Calculated properties

Q: What does r²SCAN+rVV10//rev-vdW-DF2 give for the surface reaction CCH2CH2CCCH2CHC_ads → CCH2CH2CCCHCHC_ads + H_ads on single-crystal Ru(0001) (remark: not checked against measurements)?
A: The reaction energy for separately adsorbed reactants and products is -0.22 eV.

Task: estimate the optB88-vdW//rev-vdW-DF2 result for the elementary step CO2* → CO* + O* on CO-precovered Mo(110) (7.1 CO/nm²) (1.12 nm² cell) (remark: not checked against measurements).
Answer: reaction energy for separately adsorbed reactants and products -1.55 eV